Pb3SnSe4(100) [I4/mmm, tetragonal], film thickness 9.1 Å | BEEF-vdW | calculated band gap 0.52 eV
TiNbW4N6 [Pmm2], neutral W vacancy (site 1 of 2), 48-atom cell, from the pure elements | DFT-HSE06 (remark: doubtful: it includes the strain energy of another functional's geometry) | formation energy -2.28 eV